First-principles data

Q: What does r2SCAN+rVV10 give for LaY2Se3 (P-3m1)?
A: The interband ε2 at 0.5 eV is 18, the interband ε2 at 0.75 eV is 5.4, the interband ε2 at 1 eV is 2.9, the interband ε2 at 1.25 eV is 2.3, the interband ε2 at 1.5 eV is 1.9 and the interband ε2 at 2 eV is 2.5.

Task: estimate the r2SCAN result for CrB-type YSi (Cmcm).
Answer: bulk modulus B0 93 GPa

Q: What does r2SCAN+rVV10 give for C6H15BrN3NaO3 (P31c)?
A: The sodium electric field gradient (Vzz) is -0.32 ×10²¹ V/m², the quadrupole asymmetry parameter for sodium is 0.00, the absolute value of the nuclear quadrupole coupling constant of sodium is 0.801 MHz, the highest Na NQR frequency is 0.401 MHz, the oxygen electric field gradient (Vzz) is -16.4 ×10²¹ V/m² and the quadrupole asymmetry parameter for oxygen is 0.92.

Q: What does r2SCAN+rVV10 give for K2BiNpS4 (P2/m)?
A: The magnitude of the Np spin magnetic moment with spin-orbit coupling is 3.51 μ_B.

Q: What does r2SCAN give for Sc4Pt2AgGa (R-3m)?
A: The ΔEf is -0.90 eV atom⁻¹.

Task: estimate the r2SCAN shifted to the HSE06 gap result for K2Cu3Ge5O14 (P-1).
Answer: refractive index extrapolated to infinite wavelength 1.75, optical dielectric constant 3.05, refractive index at a wavelength of 589 nm 1.78, long-wavelength refractive-index anisotropy 0.110, birefringence at 589 nm 0.129 and Abbe number 31

Task: estimate the r2SCAN result for Cs3TmF6 (P-1).
Answer: atomic volume 23.3 Å³ per atom

Q: What does r2SCAN give for Mg5CdO6 (C2/m)?
A: The average net Bader charge per Mg atom is 1.75 e, the average net Bader charge per Cd atom is 1.20 e and the average net Bader charge per O atom is -1.66 e.

Q: What does r2SCAN give for Ho2NiGe6 (Amm2)?
A: The CIE L* is 81, the redness (a*) is 0.00, the CIELAB b* is 2 and the C* is 2.

Q: What does r2SCAN give for Cu6Ga (R-3)?
A: The Cu-3d N(EF) per eV per Cu atom is 0.11, the Ga-4s N(EF) per eV per Ga atom is 0.087 and the Ga-4p N(EF) per eV per Ga atom is 0.44.

Task: estimate the r2SCAN result for Ca4Ag2O (I4/mmm).
Answer: ΔEf -1.01 eV atom⁻¹

Q: What does r2SCAN give for ScPt2In2 (Pmmn)?
A: The ΔEf is -0.89 eV atom⁻¹.

Q: What does r2SCAN+rVV10 give for LiHgOCl (Pmma)?
A: The electron effective mass m* (in-plane) is 0.63 m₀, the electron DOS effective mass is 0.61 m₀, the conduction-band effective DOS at 300 K is 1.2e+19 per cm³, the CB1–CB2 separation is 1.34 eV, the hole effective mass mp* is 1.3 m₀ and the hole effective mass parallel to the layers is 0.86 m₀.

Q: What does r2SCAN give for Y3Mg3Ir2Pt (P-62m)?
A: The average QTAIM atomic volume of Y is 15.9 Å^3, the average QTAIM atomic volume of Mg is 6.8 Å^3, the average QTAIM atomic volume of Ir is 38.1 Å^3 and the average QTAIM atomic volume of Pt is 41.6 Å^3.

Q: What does r2SCAN give for Ga2Al3O8 (C2/m)?
A: The average QTAIM atomic volume of Ga is 8.4 Å^3, the average QTAIM atomic volume of Al is 3.1 Å^3 and the average QTAIM atomic volume of O is 12.5 Å^3.

Task: estimate the r2SCAN result for In2Sn3S7 (P21/m).
Answer: elastic tensor component C11 74.1 GPa, elastic tensor component C12 21.6 GPa, elastic tensor component C13 19.3 GPa, elastic tensor component C22 106 GPa, elastic tensor component C23 24.4 GPa and elastic tensor component C33 52.0 GPa

Q: What does r2SCAN+U give for Bi2MgCrO6 (P-1)?
A: The absolute value of the nuclear quadrupole coupling constant of magnesium is 3.03 MHz, the highest Mg NQR frequency is 0.865 MHz, the chromium electric field gradient (Vzz) is 6.57 ×10²¹ V/m², the quadrupole asymmetry parameter for chromium is 0.74, the absolute value of the nuclear quadrupole coupling constant of chromium is 23.8 MHz and the highest Cr NQR frequency is 12.9 MHz.

Q: What does r2SCAN give for Y5ScP6 (C2/m)?
A: The ΔEf is -1.82 eV atom⁻¹.

Q: What does r2SCAN+rVV10 give for CsOsH2Br8 (P-1)?
A: The nearest-neighbour H–Br distance is 1.48 Å, the nearest-neighbour Os–Br distance is 2.44 Å and the nearest-neighbour Cs–Br distance is 3.75 Å.

Task: estimate the r2SCAN result for MgNiSn (P4/nmm).
Answer: magnesium electric field gradient (Vzz) -0.32 ×10²¹ V/m², quadrupole asymmetry parameter for magnesium 0.00, absolute value of the nuclear quadrupole coupling constant of magnesium 1.56 MHz, highest Mg NQR frequency 0.469 MHz, nickel electric field gradient (Vzz) 0.35 ×10²¹ V/m² and quadrupole asymmetry parameter for nickel 0.00

Task: estimate the r2SCAN+rVV10 shifted to the HSE06 gap result for Cs6CaCl8 (R-3).
Answer: refractive index extrapolated to infinite wavelength 1.62, optical dielectric constant 2.62, refractive index at a wavelength of 589 nm 1.64, long-wavelength refractive-index anisotropy 0.003, birefringence at 589 nm 0.003 and Abbe number 48

Task: estimate the r2SCAN result for Ba8Zn2In3 (P2/m).
Answer: density of states at the Fermi level 0.67 per eV per atom

Q: What does r2SCAN give for Hf2ZrInB (P4/mmm)?
A: The number of 5d electrons per hafnium atom in filled states is 2.9, the DOS-weighted average of E − EF over occupied Hf 5d states is -2.27 eV, the number of 4d electrons per zirconium atom in filled states is 3.0, the DOS-weighted average of E − EF over occupied Zr 4d states is -2.18 eV, the number of 5s electrons per indium atom in filled states is 1.1 and the DOS-weighted average of E − EF over occupied In 5s states is -6.22 eV.

Q: What does r2SCAN give for CoPt3Cu2 (Cmmm)?
A: The cobalt electric field gradient (Vzz) is -4.91 ×10²¹ V/m², the quadrupole asymmetry parameter for cobalt is 0.21, the absolute value of the nuclear quadrupole coupling constant of cobalt is 49.8 MHz and the highest Co NQR frequency is 10.6 MHz.